Task: estimate the GGA-PBEsol result for triclinic Al4Co (space group P-1).
Answer: density of states within about 0.4 eV of the Fermi energy 0.472 states/eV per atom

Task: estimate the GGA-PBEsol result for O substituting for F in Li2F (space group P-3m1) (1 in 9).
Answer: density of states within about 0.4 eV of the Fermi energy 0.124 states/eV per atom

Q: What does LDA give for a P dopant on a Si site (site 4 of 5) in trigonal Si5Sn3 (space group P3m1) (1 in 20) (remark: doubtful)?
A: The density of states within about 0.4 eV of the Fermi energy is 0.224 states/eV per atom.

Task: estimate the r²SCAN result for N substituting for O (4-fold site) in CaRhO3 (space group Cmcm) (16.7% N).
Answer: density of states within about 0.4 eV of the Fermi energy 0.217 states/eV per atom, near-EF spin polarization 27.09 %, total spin magnetic moment of the cell 0.984 μB and maximum spin magnetic moment on a single atom 0.289 μB

Task: estimate the r²SCAN result for L12 Ni3Pt (space group Pm-3m).
Answer: density of states within about 0.4 eV of the Fermi energy 1.153 states/eV per atom, near-EF spin polarization -69.99 % and maximum spin magnetic moment on a single atom 0.804 μB

Q: What does r²SCAN give for monoclinic AsBrW (space group Pm)?
A: The density of states within about 0.4 eV of the Fermi energy is 0.392 states/eV per atom.

Task: estimate the PBEsol+U result for tetragonal NbO6Sr2Ti (space group P4/mmm).
Answer: density of states within about 0.4 eV of the Fermi energy 0.197 states/eV per atom

Q: What does GGA-PBE give for a Sb dopant on an As site in famatinite-type AsCu3Se4 (1 in 4)?
A: The density of states within about 0.4 eV of the Fermi energy is 0.380 states/eV per atom.

Task: estimate the vdW-DF-cx result for a neutral vacancy on the S sublattice in hexagonal MoS2Se2Ta (space group P-6m2) (24-atom cell) (remark: doubtful).
Answer: density of states within about 0.4 eV of the Fermi energy 0.222 states/eV per atom

Q: What does r2SCAN+D3(BJ) give for a neutral Sn vacancy (next to 3 S and 3 Se) in Sn2S2SeTe (space group P3m1) (24-atom cell) (remark: doubtful)?
A: The density of states within about 0.4 eV of the Fermi energy is 0.198 states/eV per atom.

Q: What does RPBE give for neutral B in an interstitial position in CaF2-type cobalt disilicide (48-atom cell)?
A: The density of states within about 0.4 eV of the Fermi energy is 0.279 states/eV per atom.

Q: What does GGA-PBEsol give for NbWMoSi6 (space group Fmm2)?
A: The density of states within about 0.4 eV of the Fermi energy is 0.261 states/eV per atom.

Task: estimate the WC result for trigonal C2Hf2NZr (space group P3m1) (under +2.4% of biaxial strain in the (0001) plane).
Answer: density of states within about 0.4 eV of the Fermi energy 0.185 states/eV per atom

Q: What does GGA-PBE give for trigonal PtSSe (space group P3m1)?
A: The density of states within about 0.4 eV of the Fermi energy is 0.180 states/eV per atom.

Q: What does GGA-PBEsol give for As substituting for Se (next to 3 Sn) in a sheet of TiSn2Se6 (1 in 18)?
A: The density of states within about 0.4 eV of the Fermi energy is 0.299 states/eV per atom.

Q: What does r²SCAN give for a Ni dopant on a Co site (6-fold site) in cobalt pentlandite (Co9S8) (1 in 18)?
A: The density of states within about 0.4 eV of the Fermi energy is 0.451 states/eV per atom.

Task: estimate the rev-vdW-DF2 result for a Ga dopant on a Si site (next to 2 Nb, 6 Si and 4 Ta) in orthorhombic NbSi2Ta (space group Pmm2) (6.25% Ga).
Answer: density of states within about 0.4 eV of the Fermi energy 0.428 states/eV per atom

Q: What does r²SCAN give for rhombohedral CeIr3 (space group R-3m) (remark: doubtful: the average over energy may be far from the value at the Fermi level itself, and can even change the other way)?
A: The density of states within about 0.4 eV of the Fermi energy is 1.388 states/eV per atom.

Task: estimate the rev-vdW-DF2 result for rhombohedral NiPtS2 (space group R3m).
Answer: density of states within about 0.4 eV of the Fermi energy 0.564 states/eV per atom

Task: estimate the r²SCAN result for a N dopant on a C site (site 1 of 6) in trigonal C2NbSi (space group P3m1) (16.7% N) (remark: doubtful).
Answer: density of states within about 0.4 eV of the Fermi energy 0.251 states/eV per atom

Task: estimate the GGA-PBEsol result for orthorhombic Co5Fe7Pt2 (space group Cmmm).
Answer: density of states within about 0.4 eV of the Fermi energy 0.760 states/eV per atom, near-EF spin polarization -56.05 % and maximum spin magnetic moment on a single atom 2.941 μB

Q: What does GFN1-xTB (tight binding) give for neutral antisite Ge on the Si sublattice (site 3 of 4) in rhombohedral CGeSi2 (space group R3m) (32-atom cell)?
A: The density of states within about 0.4 eV of the Fermi energy is 0.166 states/eV per atom.

Task: estimate the PBE+D3(BJ) result for a Cl dopant on a Se site (site 1 of 4) in trigonal MoS2Se2Ti (space group P3m1) (1 in 12) (remark: doubtful).
Answer: density of states within about 0.4 eV of the Fermi energy 0.337 states/eV per atom

Q: What does GGA-PBEsol give for Se substituting for S (next to 1 Ta and 2 W) in a sheet of TaWMoS6 (1 in 30)?
A: The density of states within about 0.4 eV of the Fermi energy is 0.311 states/eV per atom.